Computed values

At the DFT-HSE06 level, interstitial Mo in GaN (charge +2, spin 1, about Cs symmetry, nucleus: Ga with 3 N at 1.81 to 2.07 Å, 1 Mo at 2.31 Å and 1 Ga at 2.73 Å, 2.31 Å from the atom with the most spin) (remark: the isotropic part lacks core polarization) shows an isotropic hyperfine parameter a(⁶⁹Ga) of -109 MHz and a ⁶⁹Ga anisotropic hyperfine parameter b (A∥ = a + 2b) of -1.56 MHz.

According to PBEsol on HSE06 geometries, F on O's site next to Zn on Ga's site in β-Ga2O3 (space group C2/m) (charge +1, spin 1/2, on the Ga site with 4 O at a mean 1.84 Å and the O site with 3 Ga at a mean 1.91 Å, about C1 symmetry, nucleus: Ga with 4 O at 1.82 to 1.90 Å, 1.9 Å from the atom with the most spin) (remark: the isotropic part lacks core polarization) has an isotropic hyperfine parameter a(⁶⁹Ga) of -49.3 MHz and a ⁶⁹Ga anisotropic hyperfine parameter b (A∥ = a + 2b) of -1.24 MHz.